First-principles data

coherently strained Si0.5Ge0.5 on (001) silicon, Ge atom (bonded to 3 Si at 2.38 to 2.40 Å and 1 Ge at 2.43 Å; 3.8 Å from the defect's centre; 0.7 Å into the Si0.5Ge0.5 from the interface) at a Ge vacancy (charge 0; 3.5 Å into the Si0.5Ge0.5 from the interface) in a stack; HSE06 ΔSCF (remark: atoms' shifts narrowly missed their lab check; one small model of the interface); ΔBE (Ge 2p, same atom, with defect minus without): -0.10 eV
diamond-cubic Ge (space group Fd-3m), Ga on Ge's site next to a vacancy of Ge, at the measured lattice, charge -3, atom: Ge with 1 Ga at 2.42 Å and 3 Ge at 2.44 to 2.47 Å, 2.4 Å from the defect; r2SCAN ΔSCF (remark: such values missed their lab check; one k-point can split like atoms by about 0.3 eV); Ge 2p core-level shift (CLS) referenced to the ideal bulk crystal: -0.73 eV; initial-state contribution to the Ge 2p core-level shift relative to the perfect crystal: -0.69 eV; ΔEB(Ge 2p) due to final-state effects (vs. the pristine host): -0.04 eV